{"formula": "aqueous [CrF(H2O)5]²⁺", "case": "octahedral, quartet", "xc": "B3LYP-D4/C-PCM with no outer waters", "highest harmonic wavenumber [cm-1]": 3797}
{"formula": "gaseous ZrCl3(OMe)⁻", "case": "doublet, anion of: trichloro(methoxo)zirconium", "xc": "ωB97X-D3(BJ)", "Zr-Cl distance (center to ligand) [Å]": 2.455, "Zr-O distance [Å]": 1.950, "smallest Cl-Zr-Cl angle [degrees]": 97, "largest Cl-Zr-Cl angle [degrees]": 136, "smallest Cl-Zr-O angle [degrees]": 99, "largest Cl-Zr-O angle [degrees]": 137}
{"formula": "NH2/NH-terminated amorphous Si3N4 (4.3 NH2/nm², 4.3 NH/nm²)", "case": "reaction Co(CO)3(NO) → Co(CO)2(NO)* + CO, 1.16 nm² cell", "xc": "rev-vdW-DF2//r2SCAN+rVV10", "remark": "r2SCAN+rVV10 missed its lab check on barriers; its edge-sharing tetrahedra may be unusually reactive; one patch of a glass that a learned potential made; the slab has a lower form", "transition-state energy (relative to the separated reactants) [eV]": 0.62}
{"formula": "otherwise hydrogen-covered, 2×1-reconstructed (001) surface of silicon", "case": "reaction SnH3* + H* → SnH2* + H2(g) (elimination from an adsorbed fragment; the group's H leaves with the other site's H) at the two atoms of one dimer (Ge-SnH3 and Ge-H), 2.36 nm² cell", "xc": "r2SCAN+rVV10", "remark": "not checked against measurements; the path's product lies well above the lowest", "reaction energy (to the separated products) [eV]": 1.77, "reaction energy (to the adsorbed products, before desorption) [eV]": 1.67, "desorption energy of the gaseous product [eV]": 0.10}
{"formula": "gas-phase reaction Ga(MeCp) → Ga + MeCp", "xc": "r2SCAN-D4//PBE0-D3(BJ)", "remark": "not checked against measurements", "bond dissociation enthalpy at 298 K [kJ/mol]": 334.0}
{"formula": "aniline adsorbed on hydroxylated monoclinic HfO2(-111), with 2.3 terminal OH, 2.3 bridging OH and 2.3 H2O per nm²", "case": "coverage 0.76 per nm², intact", "xc": "RPA+rSE@PBEsol//r2SCAN+rVV10", "remark": "not checked against measurements", "adsorption energy (negative if bound) [eV]": -1.33}
{"formula": "free-standing wurtzite (P6_3mc) AlN(0001) slab with 7 cation layers", "case": "bare", "xc": "r2SCAN+rVV10", "remark": "not checked against measurements; it may have no barrier to the lower form; only metastable", "mean bond length of N bound to 4 cations (at the polarization's positive face) [Å]": 1.89, "mean Bader charge of N bound to 4 cations (at the polarization's positive face) [e]": -2.55}
{"formula": "gaseous SiCl2(OEt)", "case": "name: dichloro(ethoxo)silicon", "xc": "binary-encounter-Bethe (BEB) theory on Hartree-Fock orbitals with an ωB97M-V threshold", "remark": "not checked against measurements", "electron-impact ionization rate coefficient (Maxwellian electrons, kT = 2 eV) [m³/s]": 3.1e-16, "electron-impact ionization rate coefficient (Maxwellian electrons, kT = 3 eV) [m³/s]": 2.5e-15, "electron-impact ionization rate coefficient (Maxwellian electrons, kT = 5 eV) [m³/s]": 1.7e-14, "electron-impact ionization rate coefficient (Maxwellian electrons, kT = 10 eV) [m³/s]": 9.7e-14}
{"formula": "reaction [Ru(H2O)6]³⁺ + C5HF6O2⁻ ⇌ [Ru(C5HF6O2)(H2O)4]²⁺ + 2 H2O in aqueous solution", "case": "ligand, in any protonation state: hexafluoroacetylacetonate", "xc": "ωB97M-V/SMD//B3LYP-D4 with no outer waters", "remark": "this method missed its lab check; the method's mean absolute error on like measurements is 8.1 log units", "log10 of the binding constant at 25 °C": 14.4, "standard Gibbs energy of reaction at 25 °C [kJ/mol]": -82.3}
{"formula": "amorphous SiO2 with one OH group to six Si (modelled as Si36O75H6)", "case": "one NH3 molecule", "xc": "r2SCAN+rVV10", "remark": "not checked against measurements; the glass is a bond-switching model", "solution energy at the lowest site (from the free gas, negative if bound, median over 5 cells) [eV]": -0.84, "solution energy at the lowest site with zero-point energy (from the free gas, negative if bound, median over 5 cells) [eV]": -0.75}
{"formula": "gas-phase dissociative ionization e⁻ + AsEt2 → AsEt + C2H5⁺ + 2 e⁻", "xc": "ωB97M-V//ωB97X-D3(BJ)", "remark": "not checked against measurements", "thermochemical threshold energy at 0 K [eV]": 10.43}
{"formula": "gas-phase reaction AlH2(MeCp) → AlH3 + cyclo[C(CH2)CHCHCHCH]", "xc": "rev-vdW-DF2//PBE0-D3(BJ)", "remark": "the same calculation in ωB97M-V missed its lab check", "reaction enthalpy at 298 K [kJ/mol]": 187.4}